PBE predicts that rutile MnF2 (space group P42/mnm, no. 136) (remark: not the ground state) has an electron effective mass of 0.50 m_0. LDA gives ordered Sc0.8In0.2N (space group R-3m, no. 166) (uniaxial strain ∥ [11-20]: +1%, transverse dimensions constant) (remark: doubtful) an electron effective mass of 0.36 m_0.